Simulation summary

Calculations on an I atom (bonded to Zr; one of 4 alike) of intact adsorbed ZrI4 on α-cristobalite SiO₂(101) with 4.9 Q³ silanols/nm² (0.61 nm⁻² coverage) with r2SCAN+rVV10 yield a length of the I–Zr bond of 2.71 Å and a z coordinate relative to the highest non-hydrogen atom of the slab without adsorbate of 1.9 Å.